the study of a defect in HSE06 (with r2SCAN+rVV10's lattice and size correction) run on Si2ON2 [Cmc21], F on O's site finished: defect's acceptor level by HSE06, above the valence-band top = 3.91 eV, defect's deepest level by HSE06, from the nearer band edge = 2.74 eV, dopant donor level below the conduction-band bottom, by HSE06 = 2.74 eV
GGA-PBEsol run on ThGa2 [I41/amd], elements: metals finished: energy of the cheapest swap of two unlike atoms = 5.13 eV
GGA-PBEsol run on Li2RhGa [F-43m] finished: shear modulus = 39 GPa, Young's modulus = 103 GPa
r²SCAN run on Ti3Zn3N [Fd-3m] finished: volume = 13 Å³ per atom
the study of a defect (r2SCAN+rVV10, against HSE06's band edges) run on Cu2ZnSnTe2Se2 [C2], interstitial Co finished: defect's formation energy in mid-gap, under the growth that favours it = 1.76 eV, interstitial's formation energy in mid-gap, from its element = 1.55 eV
r²SCAN run on Pd15MoSe32 [P-1] finished: bulk modulus = 55 GPa
r²SCAN run on Nb4Ga2C [Fd-3m] finished: bulk modulus = 205 GPa
r2SCAN+rVV10 run on Na3SnSb3 [P21/c] finished: shear modulus = 6 GPa, Young's modulus = 16 GPa
optB86b-vdW run on rock salt SnTe finished: density = 6.37 g/cm³, states at Fermi level = 0.003 per eV per atom; vs measured: density = 6.445 g/cm³ (cubic, 298 K)
r²SCAN run on Ta8Au [I4/mmm], (210) surface finished: work function = 4.0 eV
r²SCAN run on ReCo7Pd24 [Pm-3m], (210) surface finished: surface energy = 1.9 J/m²
r²SCAN run on Rb2NbF6 [P-3m1] finished: shear modulus = 15 GPa, Young's modulus = 39 GPa
r²SCAN run on FeNi7 [Fm-3m], (111) surface (remark: on the FeNi3 side of (111), C next to Ni, O to Fe and Ni) finished: barrier to splitting adsorbed CO2 in r2SCAN = 0.37 eV, barrier to splitting gaseous CO2 in r2SCAN = 0.207 eV
a search for surface states (r2SCAN+rVV10) run on ZnSnSbAs [Cc] (remark: may differ on a face or cut of like energy; a learned potential puts a cut that couldn't be used 0.07 J/m² lower; a narrow gap among heavy atoms, without spin-orbit coupling) finished: calculated reach of empty surface states into the gap = 0.00 eV, calculated reach of filled surface states into the gap = 0.00 eV, calculated part of the gap that surface states fill = 0.00 eV
r2SCAN+rVV10 run on Ga11CrSe30 [P1] finished: shear modulus = 14 GPa, Young's modulus = 35 GPa
r2SCANh run on Ca23PdSn4O32 [Cmmm] finished: formation energy = -2.9 eV per atom